Calculations on Ca1 Cu2 P1 Si1 (I4mm) with HISS yield a density of states within about 0.2 eV of the Fermi level of 0.152 states/eV per atom.
With LDA (VWN), we obtain for Cu2 Sc3 Zr1 (P4/mmm) (+1.2% isotropic strain within the (001) plane) a density of states within about 0.2 eV of the Fermi level of 0.954 states/eV per atom.
Calculations on Al4 Ga3 Si1 Sr2 (P4̄m2) with mBEEF yield a density of states within about 0.2 eV of the Fermi level of 0.206 states/eV per atom.
Calculations on Al1 Pt2 V1 (Fm3̄m) with OFR2 yield a density of states within about 0.2 eV of the Fermi level of 0.887 states/eV per atom, a mean Fermi velocity of 3.363 10⁵ m/s, a spin polarisation near the Fermi level of 42.26 % and a largest spin moment on one atom of 1.736 μB.
With r²SCAN, we obtain for Ag1 Ca1 Pd1 Zn1 (R3m) a density of states within about 0.2 eV of the Fermi level of 0.367 states/eV per atom, a mean Fermi velocity of 8.641 10⁵ m/s, a Drude plasma energy (mean over directions) of 6.301 eV, a Drude plasma energy (in the basal plane) of 6.897 eV, a Drude plasma energy (along c) of 4.896 eV and a resistivity times mean free path, ρλ (mean over directions) of 11.84 10⁻¹⁶ Ω m².
Calculations on MgSrPdAg (R3m) with TM yield a density of states within about 0.2 eV of the Fermi level of 0.391 states/eV per atom and a mean Fermi velocity of 7.586 10⁵ m/s.
With MS2, we obtain for TiSiCSn (R3m) a density of states within about 0.2 eV of the Fermi level of 0.731 states/eV per atom, a mean Fermi velocity of 2.682 10⁵ m/s, a spin polarisation near the Fermi level of 42.10 % and a largest spin moment on one atom of 1.160 μB.
With r²SCAN, we obtain for InCuSb (F-43m) (remark: doubtful) a density of states within about 0.2 eV of the Fermi level of 0.396 states/eV per atom and a mean Fermi velocity of 10.25 10⁵ m/s.
Calculations on Hf3 Sn1 (Pm3̄n) (constrained to the Nb₃Sn lattice) with WC yield a density of states within about 0.2 eV of the Fermi level of 1.080 states/eV per atom.
Calculations on C1 Hf2 N3 Ti2 (P3̄m1) (constrained to the Hf₂Zr₂CN₃ lattice) with r²SCAN yield a density of states within about 0.2 eV of the Fermi level of 0.333 states/eV per atom.
Calculations on Au2AgIn (P4/mmm) with r²SCAN yield a density of states within about 0.2 eV of the Fermi level of 0.316 states/eV per atom, a mean Fermi velocity of 11.13 10⁵ m/s, a Drude plasma energy (mean over directions) of 8.554 eV, a Drude plasma energy (in the basal plane) of 8.771 eV, a Drude plasma energy (along c) of 8.102 eV and a resistivity times mean free path, ρλ (mean over directions) of 8.866 10⁻¹⁶ Ω m².
Calculations on Se2 Sn1 Ta1 (P6̄m2) with PBEsol yield a density of states within about 0.2 eV of the Fermi level of 0.365 states/eV per atom, a mean Fermi velocity of 5.222 10⁵ m/s, a shear modulus (Hill average) of 25.16 GPa, a Young's modulus (Hill average) of 67.48 GPa, an elastic constant C11 of 142.7 GPa and an elastic constant C12 of 37.85 GPa.
With HSE06, we obtain for Al1 Ca1 Ni3 Zn1 (P2/m) (uniaxially strained by -1.5% along [100]) a density of states within about 0.2 eV of the Fermi level of 0.382 states/eV per atom.
With vdW-DF-cx, we obtain for ordered SnS₀.₅Se₀.₅Te (P3m1) a density of states within about 0.2 eV of the Fermi level of 0.354 states/eV per atom.
Calculations on Hf1 N3 Ru1 Zr1 (P3m1) with HSE06 yield a density of states within about 0.2 eV of the Fermi level of 0.276 states/eV per atom.
Calculations on N3 Ta1 W2 (R32) with optB88-vdW yield a density of states within about 0.2 eV of the Fermi level of 0.487 states/eV per atom.
Calculations on In1 Ni3 (Pm3̄m) (uniaxially strained by +2.4% along [001]) with r²SCAN yield a density of states within about 0.2 eV of the Fermi level of 0.700 states/eV per atom, a mean Fermi velocity of 2.897 10⁵ m/s, a spin polarisation near the Fermi level of -63.80 %, a largest spin moment on one atom of 0.368 μB, an energy relative to the unstrained cell of 2.818 meV/atom and a uniaxial stress, positive in tension of 3.159 GPa.
Calculations on Ti4RuAlN2 (P-6m2) with HISS yield a density of states within about 0.2 eV of the Fermi level of 0.448 states/eV per atom.
Calculations on Nb2WMo2 (I4/mmm) with LAK yield a density of states within about 0.2 eV of the Fermi level of 0.544 states/eV per atom.
With LDA (VWN), we obtain for Mo1 Pd1 W2 (P4/mmm) a density of states within about 0.2 eV of the Fermi level of 0.917 states/eV per atom and a mean Fermi velocity of 3.758 10⁵ m/s.
With r2SCAN+rVV10, we obtain for Nb1 S2 Se2 W1 (R3m) a density of states within about 0.2 eV of the Fermi level of 0.461 states/eV per atom.
With HSE06, we obtain for Au1 Ga1 La1 Mg1 (F4̄3m) (remark: doubtful) a density of states within about 0.2 eV of the Fermi level of 0.383 states/eV per atom.
With HSE06, we obtain for tetragonal Pt₂Si (-2.4% isotropic strain within the (100) plane) a density of states within about 0.2 eV of the Fermi level of 0.227 states/eV per atom, a mean Fermi velocity of 11.08 10⁵ m/s, an energy relative to the unstrained cell of 17.66 meV/atom and a mean in-plane stress, positive in tension of -7.514 GPa.
With AM05, we obtain for Mo3 Ta1 Ti1 (I4mm) a density of states within about 0.2 eV of the Fermi level of 0.832 states/eV per atom.